Computed values

monoclinic SrMnN2 (No. 14), (1 1 0)-oriented surface by r²SCAN -> E_surf 0.98 J m⁻²
K2TeBr2Cl4 (I4/m), (213) surface by r²SCAN+rVV10 -> E_surf 0.19 J m⁻²
orthorhombic TiV6W5 (No. 71), compare: elements by RPBE -> V_RPBE 14.97 Å³ per atom, formation energy computed using the RPBE functional -0.046 eV atom⁻¹, largest atomic magnetic moment calculated with the RPBE functional 0.00 μB
RaAg2S2 (I41/amd) by r²SCAN -> total magnetic moment per atom 0.00 μ_B/atom
Sc4Sb3 (I-43d) by r²SCAN -> elastic shear modulus 40 GPa, E 102 GPa
CsSn4S8 (R-3m) by r²SCAN -> cell volume per atom 32.5 Å³ per atom
orthorhombic NdMg5Ni (No. 63), (1 3 0)-oriented surface, spin polarisation off by r²SCAN -> work function 3.46 eV
orthorhombic Ca3SnTe4 (No. 65) by HSE -> theoretical minimum direct band gap 2.33 eV, theoretical band gap including spin-orbit coupling 2.21 eV